When Fe2RuPdP4 in Pm is calculated with r²SCAN+rVV10, the formation energy from the elements is -0.46 eV atom⁻¹. We ran r²SCAN+D4 on CuCrF₈ in I4/m (remark: the magnetic order is undecided) and found that its maximum magnetic moment on an individual atom is 1.14 Bohr magnetons, its net magnetization is 0.09 T and its E(lowest non-FM order) − E(FM) is -84 meV per magnetic atom.